Simulation summary

According to PBE+D3(BJ), ScAl2B3N6 (Amm2) has a volumetric mass density of 3.212 g/cm^3, a mean NN distance of 1.621 Å, a unit cell dimension a of 4.988 Å, a cell parameter along the b axis of 2.820 Å, a c of 15.83 Å and a ⟨d⟩ from the Sc site to its 3 NNs of 1.916 Å.
At the GGA-PBEsol level, InGaAlP3 (P3m1) shows a volumetric mass density of 3.843 g/cm^3, a mean NN distance of 2.386 Å, a unit cell dimension a of 3.952 Å, a c of 9.724 Å and a ⟨d⟩ from the P site to its 4 NNs of 2.425 Å.
At the PBE+D3(BJ) level, ordered TiCl1.5Br1.5 (Pm) shows a volumetric mass density of 3.533 g/cm^3, a mean NN distance of 2.458 Å, a unit cell dimension a of 6.457 Å, a cell parameter along the b axis of 5.790 Å, a c of 11.11 Å and a lattice parameter β (conventional cell) of 91.50 degrees.
According to GGA-PBE, AlGa2N3 (P-3m1) has a volumetric mass density of 6.197 g/cm^3, a mean NN distance of 2.091 Å, a unit cell dimension a of 2.974 Å, a c of 7.292 Å and a ⟨d⟩ from the Ga site to its 6 NNs of 2.124 Å.
At the GGA-PBEsol level, ordered Si0.5Sn0.5 (Pm-3m) shows a volumetric mass density of 5.944 g/cm^3, a mean NN distance of 2.987 Å, a unit cell dimension a of 3.449 Å and a closest interatomic contact involving tin of 2.987 Å.
At the GGA-PBEsol level, CaIn2SiGe (I4mm) shows a volumetric mass density of 5.232 g/cm^3, a mean NN distance of 2.765 Å, a unit cell dimension a of 4.302 Å, a c of 12.70 Å and a ⟨d⟩ from the Ca site to its 8 NNs of 3.271 Å.
According to GGA-PBE, SnO2 (tin dioxide) (I-4) has a volumetric mass density of 3.462 g/cm^3, a mean NN distance of 1.964 Å, a unit cell dimension a of 9.989 Å, a c of 5.796 Å and a ⟨d⟩ from the Sn site to its 4 NNs of 1.965 Å. Experiment gives SnO2 (tetragonal, P42/mnm) a density of 6950 kg/m³ (293 K).
According to r²SCAN, LaScAl2O6 (P-3m1) has a volumetric mass density of 4.680 g/cm^3, a mean NN distance of 1.930 Å, a unit cell dimension a of 3.451 Å, a c of 11.48 Å and a ⟨d⟩ from the Sc site to its 6 NNs of 2.182 Å.